Calculated properties

Al1 B1 N2 (Pmm2), at 2 GPa | revTPSS | computed lowest direct bandgap 2.933 eV
Cd1 O6 Sc2 Sn1 (R3), +1% uniaxial strain along [0001], other dimensions held | AM05 | computed lowest direct bandgap 2.648 eV
C2 Se1 Te5 Tl4 (C2) | GLLB-SC | computed lowest direct bandgap 1.316 eV
C12H6Se6 (C2/c), at 2 GPa | rVV10 | computed lowest direct bandgap 0.725 eV
C22H14N2 (P21/c) | LMBJ | computed lowest direct bandgap 2.423 eV
LiAgAlInS4 (I-4) | evGW0@r²SCAN | computed lowest direct bandgap 3.520 eV
Ge1 Mg1 Na2 S4 (I-42m) | TASK | computed lowest direct bandgap 3.604 eV
Ag1 Au1 Br4 (C2/m) | PBE0-1/3 | computed lowest direct bandgap 2.647 eV | median photon energy of the optical transitions 5.069 eV
Ag2MgSnS4 (I-42m) | DFT-r2SCAN | computed lowest direct bandgap 0.967 eV
HgHfN2 (P3m1) | B3PW91 | computed lowest direct bandgap 1.704 eV
BaSrAl4S8 (C222), -1% biaxial strain in the (100) plane | DFT-HSE06 | computed lowest direct bandgap 4.885 eV | strain energy 1.196 meV/atom | mean biaxial stress (tension positive) -0.736 GPa
F8 Na2 U1 (I4/mmm), +3.6% biaxial strain in the (001) plane | r²SCAN+D3(BJ)+SOC | computed lowest direct bandgap 3.120 eV
KAgO2 (Pmmm), -3% biaxial strain in the (001) plane, other dimensions held | DFT-HSE06 | computed lowest direct bandgap 2.998 eV | hole effective mass (harmonic mean over directions) 1.619 m_e | strain energy 15.53 meV/atom | mean biaxial stress (tension positive) -5.241 GPa
Cd5 Hg2 S1 Te6 (Cm), +1.2% biaxial strain in the (001) plane | optPBE-vdW (remark: doubtful: the gap is so narrow that the bands may be crossed or inverted) | computed lowest direct bandgap 0.111 eV
C18H24N2O4 (P-1), at 2 GPa | DFT (LDA) | computed lowest direct bandgap 0.998 eV
tetragonal strontium molybdate, at 12 GPa | DFT-r2SCAN | computed lowest direct bandgap 4.093 eV